First-principles data

S migration by the interstitial mechanism in IrSi (Pnma) (on the way S takes a site of Si and pushes that atom out, at the highest saddle for diffusion in three dimensions, S next to 2 Si and 3 Ir) was studied in r2SCAN meta-GGA, where its lower S vibrational frequency ħω normal to the jump path in a rigid host lattice equals 35 meV and its higher S vibrational frequency ħω normal to the jump path in a rigid host lattice equals 61 meV.
The bound S–vacancy pair, with the vacancy on the Ta site, in trigonal Ta$_2$N (ditantalum nitride) (No. 162) (S next to 5 Ta and 1 N, host N displaced off the lattice sites) was studied in r2SCAN meta-GGA, where its ħω_min of the three S normal modes (frozen host) equals 26 meV, its ħω_2 of S in the frozen host (ω$_1$ ≤ ω$_2$ ≤ ω$_3$) equals 51 meV and its ħω_max of the three S modes (fixed host) equals 57 meV.